Calculated properties

## In4As3S (I-42m)
r2SCAN+rVV10 results
magnetic moment: 0.0 μB/atom